First-principles data

At the PBEsol ΔSCF on r²SCAN geometries level, the Ti$_\text{Hf}$-Li$_\text{i}$ complex in monoclinic hafnium oxide (P2$_{1}$/c, monoclinic) (charge +1, atom: O with 1 Ti at 1.95 Å, 1 Li at 2.10 Å and 2 Hf at 2.15 to 2.21 Å, 2.0 Å from the defect) (remark: such values missed their lab check) shows a ΔE$_{B}$(O 1s) relative to the same site in the perfect lattice of 0.27 eV and an O 1s XPS chemical shift vs. the mean of all oxygen sites in the defect-free crystal of 0.03 eV.
According to r²SCAN ΔSCF on r²SCAN+rVV10 geometries, a surface Mo atom (bonded to O and 10 Mo, and to 2 C of the adsorbate; 1.0 Å below the adsorbate-free surface's top heavy atom) beside intact adsorbed tricarbonyl(1,3-cyclohexadiene)ruthenium on Mo(110) surface with a 1/2 ML (2×1) oxygen overlayer in threefold sites (at a coverage of 0.89/nm²) (remark: its lab check passed, but had no case like this; a bond of the surface opens) has a Mo 3d5/2 binding energy (referenced to the Fermi level, calibrated to one measured line) of 228.33 eV, a Mo 3d5/2 BE shift from the substrate signal of 0.44 eV, a ΔBE_initial(Mo 3d5/2) vs. substrate peak of 0.57 eV and a ΔBE_final(Mo 3d5/2) vs. substrate peak of -0.13 eV.
According to DD-PBE0 on HSE06 geometries, the In$_\text{Ge}$-N$_\text{Ge}$ complex in germanium (Ge) (at the measured lattice, charge -1, spin 1/2, about C3v symmetry, nucleus: Ge with 4 Ge at 2.45 to 2.47 Å, 6.36 Å from the atom with the most spin, mean of 6 alike) (remark: the cell is far too small for this state; sensitive to the k-mesh) has a Voronoi spin population of the atom of 0.012 electrons.
At the RPBE ΔSCF on r²SCAN+rVV10 geometries level, an O atom (in a molecule with no bond to the surface; bonded to C and Si) of intact adsorbed SiMe3(OEt) on O(2×2)/Ru(0001) surface with hcp-site O at 1/4 ML coverage (at a coverage of 0.99/nm²) (remark: not checked against measurements) shows a core-level O 1s binding-energy shift (relative to O bonded to C and Si in gaseous SiMe3(OEt), after adding the adsorbate-free surface's work function) of -0.49 eV.
According to PBEsol ΔSCF on r²SCAN+rVV10 geometries, an F atom (bonded to C, and to Al of the surface) of intact adsorbed octafluorocyclobutane on clean AlN(10$\bar{1}$0) surface (at a coverage of 1.08/nm²) (remark: its lab check passed, but had no case like this; less sure, as electrons probably drifted into a level that the hole pulls down) has a F 1s binding energy (referenced to the vacuum level of the adsorbate-free surface, calibrated to one measured line) of 694.23 eV.
According to HSE06, the Ga$_\text{Zr}$-Si$_\text{Zr}$ complex in m-zirconia (charge 0, spin 1/2, about C1 symmetry, nucleus: Zr with 7 O at 2.04 to 2.36 Å, 2.16 Å from the atom with the most spin) (remark: a lower, rearranged state exists; the isotropic part lacks core polarization) has an axial hyperfine parameter b of ⁹¹Zr (defined by A∥ = a + 2b) of -0.47 MHz.
At the r²SCAN on r²SCAN+rVV10 geometries level, reacted SnCl4 (split into Cl3Sn (on Si) and Cl (on Si)) on Si(100)-(2×1):H,OH with one of each on every dimer and all OH along the same edge of the row (at a coverage of 0.85/nm²) (remark: the surface is metastable, as it has a lower form; other products may be lower) shows an adsorbate-induced VL shift vs. the surface before adsorption of 0.96 eV.
According to DD-r²SCAN, Ag on Ga's site in zinc-blende GaAs (F-43m) (net spin 1 μB at charge -1 and 0 μB at charge -2) (remark: from an extrapolated curve; such barriers missed their lab check, and real ones can be far lower) has a classical barrier for hole capture at charge state -2 (configuration-coordinate diagram) of 0.84 eV.
At the DD-PBE0 on HSE06 geometries level, the Mg$_\text{Al}$-N$_\text{O}$ complex in α-alumina (charge +3, spin 1/2, about C1 symmetry, nucleus: O with 1 N at 1.34 Å and 2 Al at 1.90 to 2.10 Å, 1.34 Å from the atom with the most spin) shows an isotropic part of the ¹⁷O hyperfine tensor of -19.0 MHz, an anisotropic ¹⁷O hyperfine coupling constant b (A∥ = a + 2b) of -30.1 MHz, a ¹⁷O nuclear quadrupole coupling e²Qq/h of -12.7 MHz and a Voronoi spin population of the atom of 0.155 electrons.
At the rev-vdW-DF2 level, CC(O)O* on Rh(100) shows a q$_{Bader}$(ads) of -0.87 e, a work function change upon adsorption at one adsorbate per 1.16 nm² of 0.84 eV and a harmonic ν$_{max}$ of the adsorbate of 1687 cm⁻¹.
According to rev-vdW-DF2 on r²SCAN+rVV10 geometries, the reaction S-S + H2O → S-OH + H-S of one molecule with one S-S bond in vitreous GeS$_{2}$ (representative 2.02 Å S–S bond, attacked S with 1 S + 1 Ge neighbours, leaving S with 1 S + 1 Ge at 105° to the bond) (remark: barely checked against measurements; a learned potential made the glass; probably about 0.2 eV too low, to judge by coupled cluster on molecules; the highest of 2 saddles) has an E(TS) − E(free molecule) − E(empty glass) of 2.11 eV and a barrier to reaction from the molecule's energetically most favourable state beside the bond of 2.48 eV.
According to HSE06 ΔSCF on r²SCAN+rVV10 geometries, an O atom (in C4H12NO3Si; bonded to H and O; donating an H bond to O) of the adsorbed product of the step O-SiH2(NEt2)* + O3 → O-SiH2(NEtCHMe-OOOH)* (earlier: SiH2(NEt2)2 binds at O-H and loses NEt2 as HNEt2) on α-cristobalite SiO$_{2}$(101) slab with single (Q3) silanols at a coverage of 4.9 nm⁻² (at a coverage of 0.61/nm²) (remark: not checked against measurements; the product may have lower forms; less sure, as electrons probably drifted into a level that the hole pulls down) has an O 1s binding energy minus that of O bonded to O in gaseous O$_{3}$ of -2.14 eV.
According to RPBE, S replacing Ni at the coincident-site interface formed by Si-terminated NiSi$_{2}$(111) and Si-terminated 3C-SiC(111) (A = 1.13 nm² per solute, coincidence lattice of 9:13 surface meshes, azimuthal rotation 13.9°, SiC strained by 2.9% and 2.9%) (remark: the same calculation in r2SCAN missed its lab check; an idealized interface, with no sites tried inside the SiC; the conductor would break within itself first; includes a transfer of charge that parted faces wouldn't have) has a free-surface minus interface segregation energy per solute atom (Rice-Wang, negative = embrittling), with the solute on the SiC fracture surface of -2.11 eV.
According to PBEsol ΔSCF on r²SCAN+rVV10 geometries, a Cl atom (in ClHInO; bonded to In; accepting an H bond from O) of the adsorbed product of the step O-InCl2* + H2O → O-InCl(OH)* + HCl (earlier: InCl3 monomer binds at O-H and loses Cl as HCl) on a-InGaZnO$_{4}$ with OH coverage of 6.9 nm⁻² (at a coverage of 0.86/nm²) (remark: its lab check passed, but had no case like this; one small patch, and a learned potential made the glass; the surface is metastable, as it has a lower form; the product may have lower forms) has a Cl 2p3/2 binding energy (referenced to the vacuum level of the adsorbate-free surface, calibrated to one measured line) of 203.53 eV.
At the HSE06 level, the Si$_\text{C}$-V$_\text{C}$ complex in 4H-silicon carbide (C(h) and C(k) sites, total magnetization 0 μ_B (q = 0) and 1 μ_B (q = -1)) (remark: from an extrapolated curve; such barriers missed their lab check, and real ones can be far lower) shows a classical barrier for hole capture at charge state -1 (configuration-coordinate diagram) of 2.48 eV.
According to LAK on r²SCAN geometries, bulk InN (P63mc) in which carbon occupies 6.25% of the indium positions (impurity density 2.0×10²¹ cm⁻³) (dopants neutral and periodically arranged, cell fixed at undoped r2SCAN, Wyckoff site symmetry m, no SOC) (remark: the same calculation in HSE06 missed its lab check; the host is distorted throughout the cell) has a band-filling shift of the absorption edge for as many electrons in the rigid bands of the dopant-free host of 2.276 eV, an optical effective mass for the same electron doping modeled by a rigid Fermi-level shift in the undoped host of 0.556 m_e and a bare plasma energy for the same number of electrons in the rigid bands of the undoped host of 2.23 eV.
According to rev-vdW-DF2 with HSE06 band edges, the Mo$_\text{Sb}$ defect in monoclinic BiSbTe$_{3}$ (P2/m, monoclinic) (ordered alloy, chemical potentials referenced to the elemental phases) (remark: an unsure finite-size correction; not checked against measurements) has a defect formation energy with E$_{F}$ halfway between the VBM and CBM of 1.18 eV and a thermodynamically stable charge state at E$_{F}$ = E$_{VBM}$ + E$_{g}$/2 of 0.00 e.
At the r2SCAN level, hydrogen interstitial (H_i) in a-In-Hf-Zn-O with In:Hf:Zn = 3:1:2 (defect charge +1, OH group bound through O to two In (2.13, 2.54 Å) and one Hf (2.32 Å), next-nearest O at 1.71 Å from H) (remark: a learned potential made the glass; this method's wavenumbers just missed their lab check) shows a harmonic O–H bond-stretching wavenumber of 3373 cm⁻¹, a length of the O–H bond of 0.983 angstrom and a Bader net charge on hydrogen of 0.61 e.
According to PBEsol (partly with r²SCAN force constants) + T-matrix and Boltzmann transport, the Br$_\text{O}$ defect in zinc oxide (ZnO) (+1 charge state, 1 × 10²⁰ defects per cm³, excluding scattering by free carriers, isotropic average) (remark: the same calculation in r2SCAN missed its lab check on dopants that give free carriers; the defect's scattering is probably a little low) has a κ$_{lat}$(200 K) of 42.7 W m-1 K-1, a κ$_{lat}$(400 K) of 22.0 W m-1 K-1 and a κ$_{lat}$(600 K) of 14.5 W m-1 K-1.
According to rev-vdW-DF2//r²SCAN+rVV10, the etch step (*N)SiF3 + PF3(g) → *N(PF2) + SiF4(g) (PF3 breaking the last Si-N back bond; once the site has reacted with 2 HF) on β-Si$_{3}$N$_{4}$(0001) with a mixed termination of 6.0 NH$_{2}$ nm⁻² and 6.0 NH nm⁻² (in-plane cell area of 1.50 nm²) (remark: not checked against measurements; a better way to the gas may need less) has a desorption energy of the gas-phase product of 0.17 eV.
At the B3LYP-D4/C-PCM level, the transition state in the aqueous cleavage of the Ge-Si bond of Ge(SiH3)2(OH)-SiH3 (a cluster model of SiGe) by acid hydrolysis with H3O⁺ (3 further explicit waters, etchant at 1 mol/L, direct path with no adduct; at this point: Ge-O forms, Ge-Si breaks and H transfer) shows a distance between the central Ge and the leaving Si of 3.460 angstrom, a magnitude of the unstable-mode frequency of 598 cm⁻¹, a bond-forming Ge–O distance of 1.900 angstrom and a bond angle between the attacking and departing groups of 158 deg.
At the transition-state theory with Eckart tunneling on r²SCAN-D4//ωB97X-D3(BJ) level, the gas-phase protolysis W(NH2)Cl5 + NH3 → W(NH2)2Cl4 + HCl (remark: the same calculation in ωB97M-V missed its lab check on rates) shows a common logarithm of the high-pressure limiting rate coefficient in cm³ molecule⁻¹ s⁻¹ at 100 °C of -18.2, a common logarithm of the high-pressure limiting rate coefficient in cm³ molecule⁻¹ s⁻¹ at 200 °C of -17.4, a common logarithm of the high-pressure limiting rate coefficient in cm³ molecule⁻¹ s⁻¹ at 300 °C of -16.8 and a common logarithm of the high-pressure limiting rate coefficient in cm³ molecule⁻¹ s⁻¹ at 400 °C of -16.4.
At the r2SCAN level, an O atom (bonded to 3 Ga; 3.20 Å from the defect) at interstitial H (charge -1; as a hydroxyl; nearest metals Ga at 2.5 Å, Ga at 2.5 Å, Ga at 2.5 Å, Ga at 2.6 Å and In at 2.8 Å) in amorphous oxide of In and Ga in the atomic ratio 1:2 (remark: not checked against measurements; a learned potential made the glass; metals trap two of the electrons, and in HSE06 such forms are almost never as stable as charge +1; includes a lasting rearrangement of the glass; without the cell's charged background, about 0.2 eV higher per unit of positive charge; with the core hole its sign may differ) shows an initial-state O 1s core-level binding energy shift relative to the O average in the defect-free film of 1.01 eV and a change in the atom's initial-state O 1s binding energy on introducing the defect of 0.58 eV.
According to optB88-vdW//rev-vdW-DF2, the reaction 1/2 [Cu(iPr-amd)]2(g) + 2 Al(CH3)3(g) → CuAl(s) + Al(iPr-amd)(CH3)2(g) + 1/2 CH2CCH2(g) + 5/2 CH4(g) (iPr-amd: N,N'-diisopropylacetamidinate) (remark: this method missed its lab check, putting depositions too far uphill) has a ZPE-uncorrected reaction energy (electronic energies only) of -2.64 eV, a Gibbs reaction energy at 200 °C, all gases at 1 bar each of -3.15 eV, a Gibbs reaction energy at 300 °C, all gases at 1 bar each of -3.25 eV and a Gibbs reaction energy at 400 °C, all gases at 1 bar each of -3.35 eV.